Calculated properties

According to r²SCAN, yttrium ruthenium iridium germanide (Y2Ru3IrGe4) in P-4m2, #115 has a states at the Fermi level per eV per atom of its element (Y 4d) of 0.58, a states at the Fermi level per eV per atom of its element (Ru 4d) of 0.54, a states at the Fermi level per eV per atom of its element (Ir 5d) of 0.25, a states at the Fermi level per eV per atom of its element (Ge 4s) of 0.027 and a states at the Fermi level per eV per atom of its element (Ge 4p) of 0.15. According to r²SCAN, Ni2RhPt3 in Cmmm has a states at the Fermi level per eV per atom of its element (Ni 3d) of 1.33, a states at the Fermi level per eV per atom of its element (Rh 4d) of 1.23 and a states at the Fermi level per eV per atom of its element (Pt 5d) of 0.62. According to r²SCAN, Au8Al in I4/mmm has a states at the Fermi level per eV per atom of its element (Au 5d) of 0.094 and a states at the Fermi level per eV per atom of its element (Al 3p) of 0.46. According to r²SCAN, Mg2Ag9Ga intermetallic in P4/mmm, #123 has a states at the Fermi level per eV per atom of its element (Ag 4d) of 0.040, a states at the Fermi level per eV per atom of its element (Ga 4s) of 0.085 and a states at the Fermi level per eV per atom of its element (Ga 4p) of 0.61. According to r²SCAN, FeIr5In4 intermetallic in P4/mmm, #123 has a states at the Fermi level per eV per atom of its element (Fe 3d) of 0.47, a states at the Fermi level per eV per atom of its element (Ir 5d) of 0.45, a states at the Fermi level per eV per atom of its element (In 5s) of 0.019 and a states at the Fermi level per eV per atom of its element (In 5p) of 0.12. At the r²SCAN level, SrMg4Ir intermetallic in Pmma, #51 shows a states at the Fermi level per eV per atom of its element (Sr 4d) of 0.78 and a states at the Fermi level per eV per atom of its element (Ir 5d) of 0.40. At the r²SCAN level, titanium nickel phosphide (TiNiP2) in P4/nmm, #129 shows a states at the Fermi level per eV per atom of its element (Ti 3d) of 0.39, a states at the Fermi level per eV per atom of its element (Ni 3d) of 0.24 and a states at the Fermi level per eV per atom of its element (P 3p) of 0.13. According to r²SCAN, Sc2TiCo2 intermetallic in Immm, #71 has a states at the Fermi level per eV per atom of its element (Sc 3d) of 0.46, a states at the Fermi level per eV per atom of its element (Ti 3d) of 0.89 and a states at the Fermi level per eV per atom of its element (Co 3d) of 0.36.